Simulation summary

compound & system & method & remark & difference in gas-referenced transition-state energy between the covered and clean surfaces (covered − clean) [eV] \\
\hline
CH$_{3}$CH$_{2}$I* → CH$_{2}$CH$_{2}$I* + H* on Mo(110) already carrying 1.8 × 10¹⁴ CH$_{2}$CHCHCH$_{2}$/cm² & in-plane cell area 1.12 nm² & RPBE//rev-vdW-DF2 & the layer has a lower arrangement that the search missed; the clean surface's value is doubtful; the saddle is mainly another motion than the bond's breaking; further bonds break past the saddle & 0.32 \\
SiH$_{3}$CH$_{3}$* dissociation into SiH$_{2}$CH$_{3}$* and H* on the Si-terminated (112) surface of tetragonal MoSi$_{2}$ with 5.6 preadsorbed I atoms per nm² & in-plane cell area 1.24 nm² & RPBE//rev-vdW-DF2 & the barrier may be far too high, as the path may not begin at the reactant's lowest pose; the surface itself rearranges; the layer rearranges into a higher form than its reference, and a lower one may exist; the search may have missed a lower arrangement of the layer; it binds differently on the clean surface & 1.46 \\
the reaction CH3OH* → CH3O* + H* on Rh(111) precovered with 1.9 (EtCp) per nm² & 1.57 nm² cell & RPBE//rev-vdW-DF2 & it binds differently on the clean surface; the clean surface's cell may differ in width & 0.21 \\
reaction RuCp2* → Ru(cyclo[CCHCHCHCH])(Cp)* + H* on Ru(0001) precovered with 7.5 CO per nm² & in-plane cell area 1.59 nm² & RPBE//rev-vdW-DF2 & - & 0.95 \\
splitting of surface-bound SiH$_{3}$CH$_{3}$ into adsorbed SiH$_{2}$CH$_{3}$ and one hydrogen adatom on the silicon-terminated (10$\bar{1}$2) face of NbSi$_{2}$ precovered with 5.2 iodine atoms per square nanometer & in-plane cell area 1.53 nm² & RPBE//rev-vdW-DF2 & the surface itself rearranges; the layer rearranges into a higher form than its reference, and a lower one may exist; it binds differently on the clean surface & 0.56 \\
reaction AlH3(N(CH3)3)* → AlH2(N(CH3)3)* + H* on Al-terminated Al3Ti(110) precovered with 3.6 N(CH3)2 per nm² & in-plane cell area 1.4 nm² & r2SCAN+rVV10//rev-vdW-DF2 & the same calculation in rev-vdW-DF2 missed its lab check on clean surfaces' barriers; the layer rearranges into a higher form than its reference, and a lower one may exist; it binds differently on the clean surface & 1.34 \\
elementary step SiH$_{3}$N(CH$_{3}$)$_{2}$* ⟶ N(CH$_{3}$)$_{2}$* + SiH$_{3}$* on TaSi$_{2}$(10$\bar{1}$2) (Si termination) precovered with 7.9 CH$_{3}$/nm² & in-plane cell area 1.53 nm² & rev-vdW-DF2 & this method missed its lab check on clean surfaces' barriers; the layer has a lower arrangement that the search missed; the saddle has no imaginary mode on a rigid slab; the surface itself rearranges; the layer rearranges into a higher form than its reference, and a lower one may exist; it binds differently on the clean surface & 2.30 \\
the reaction SiH2I2* → SiH2I* + I* on Si-terminated NiSi2(111) precovered with 1.7 PF3 per nm² & 1.15 nm² cell & r2SCAN+rVV10//rev-vdW-DF2 & the same calculation in rev-vdW-DF2 missed its lab check on clean surfaces' barriers; only an estimate, as no saddle converged; it binds differently on the clean surface & -0.14 \\
reaction Co(tmeda)Cl2* → Co(CH3N(CH3)CH2CHN(CH3)CH3)Cl2* + H* on Si-terminated CoSi2(111) precovered with 6.1 I per nm² & 1.49 nm² cell, tmeda: tetramethylethylenediamine & r2SCAN+rVV10//rev-vdW-DF2 & the same calculation in rev-vdW-DF2 missed its lab check on clean surfaces' barriers; the barrier may be too high, as the path starts above the reactants' lowest state; the layer rearranges into a higher form than its reference, and a lower one may exist; the search may have missed a lower arrangement of the layer; the clean surface was searched harder than the layer; it binds differently on the clean surface; the clean surface's value is doubtful & 2.99 \\
the reaction Ni(CH2CHCH2)(Cp)* → Ni(CH2CHCH)(Cp)* + H* on Ni-terminated δ-Ni2Si(100) (axes b < a < c) precovered with 5.7 CH3 per nm² & 1.05 nm² cell & optB88-vdW//rev-vdW-DF2 & the same calculation in rev-vdW-DF2 missed its lab check on clean surfaces' barriers; the layer rearranges into a higher form than its reference, and a lower one may exist; it binds differently on the clean surface & 2.68 \\
H$_{2}$O$_{2}$* → OOH* + H* on Ir(111) already carrying 2.9 × 10¹⁴ CH$_{2}$CHCH$_{2}$/cm² & in-plane cell area 1.03 nm² & r2SCAN+rVV10//rev-vdW-DF2 & the same calculation in rev-vdW-DF2 missed its lab check on clean surfaces' barriers; it binds differently on the clean surface & -0.02 \\
the reaction H2* + O* → OH* + H* on Si-terminated Mo3Si(110) precovered with 14.8 O per nm² & 1.35 nm² cell & RPBE//rev-vdW-DF2 & the layer has a lower arrangement that the search missed; the surface itself rearranges & 0.13 \\